| crystal | symmetry | system | theory | remark | formation enthalpy [eV atom⁻¹] | experimental value |
|---|---|---|---|---|---|---|
| Y4Ga3Sn | No. 25 | - | LDA | doubtful: it includes the strain energy of another functional's geometry | -0.73 | - |
| TiCrNb16 | No. 12 | - | MACE-MPA-0 (machine-learned potential) | - | 0.02 | - |
| AgHg2GaS4 | No. 121 | - | vdW-DF3-opt2 | doubtful: it includes the strain energy of another functional's geometry | -0.38 | - |
| TiTa3C2 | No. 12 | - | SCAN | doubtful: it includes the strain energy of another functional's geometry | -0.67 | - |
| ScRuC2 | No. 129 | - | HSE06 | - | -0.15 | - |
| Co3Pt2Ni | No. 156 | - | SevenNet-l3i5 (machine-learned potential) | - | -0.01 | - |
| V6Pt7 | No. 166 | - | r2SCAN | doubtful | -0.30 | - |
| V2InGe | No. 123 | - | PET-OMat-S (machine-learned potential) | - | 0.07 | - |
| BeAl2P2 | No. 194 | - | r2SCAN+D3(BJ) | - | -0.09 | - |
| CuZnO2 | No. 59 | - | r2SCAN | doubtful: it includes the strain energy of another functional's geometry | -1.03 | - |
| ordered Ta0.5Nb0.5AsP | No. 6 | - | r2SCAN | - | -0.66 | - |
| C4H15B11Br6Pb | No. 2 | - | PET-MAD-S 1.6+D3(BJ) (machine-learned potential) | - | -0.29 | - |
| HfTaS2Te2 | No. 156 | - | HSE06 | doubtful: it includes the strain energy of another functional's geometry | -1.01 | - |
| La6Co2Ni | No. 162 | - | SevenNet-0 (machine-learned potential) | doubtful: it relaxed to a cell whose proportions differ from the given one's by over 8% | -0.11 | - |
| AlMnNi2C | No. 123 | - | r2SCAN | - | -0.18 | - |
| NpH3 | No. 164 | - | PBEsol | - | -0.16 | - |
| KGaOTe | No. 25 | - | PBEsol | - | -1.05 | - |
| HgPbF6 | No. 148 | - | r2SCAN | doubtful | -1.90 | - |
| VTaS4 | No. 2 | - | MACE-MPA-0 (machine-learned potential) | - | -0.83 | - |
| PbSiO3 | P2/c | - | HSE06 | doubtful: it includes the strain energy of another functional's geometry | -2.23 | formation enthalpy -273.83 kcal/mol (alamosite) |
| ordered LaLiSi0.25Ge0.75 | No. 5 | - | PBEsol | - | -0.45 | - |
| Li2GeTe3 | No. 8 | Cm ordering | HSE06 | doubtful: it includes the strain energy of another functional's geometry | -0.49 | - |
| AuAgC4P4 | No. 13 | - | r2SCAN | doubtful: it includes the strain energy of another functional's geometry | 1.25 | - |
| Cr4Mg | No. 87 | - | PET-OMat-S (machine-learned potential) | - | 0.33 | - |